Calculated properties

compound & case & functional & remark & E$_{sol}$ (from bixbyite Gd$_2$O$_3$, releasing m-HfO$_2$) [eV per Gd] \\
\hline
vacuum-separated HfO$_2$ (101) slab containing 6 cation planes and constructed from the tetragonal structure (space group P42/nmc) & indexed on a 3.6 × 3.6 × 5.2 Å cell, with 2 H2O taken up on each face, doped with 2 Gd for Hf and 1 O vacancy per 45 Å² cell, dopants in the middle layers & one-shot HSE06 on r2SCAN+rVV10 orbitals and geometries & not checked against measurements; the doped film is only metastable & -0.431 \\